According to r²SCAN, La6Al2GeS14 (space group P3) has a mean on site force constant (La) of 117 N/m, a mean on site force constant (Al) of 159 N/m, a mean on site force constant (Ge) of 270 N/m and a mean on site force constant (S) of 115 N/m.